r²SCAN gives nickel monoaluminide in #221 (uniaxial strain ε_zz, z ⊥ (110), ε_xx = ε_yy = ε_xy = 0) a longitudinal modulus (at small strain) of 324 GPa.

r²SCAN predicts that platinum dialuminide in #225 (fluorite-type, strain applied normal to the (111) planes, in-plane lattice constrained) has a longitudinal modulus (at small strain) of 210 GPa.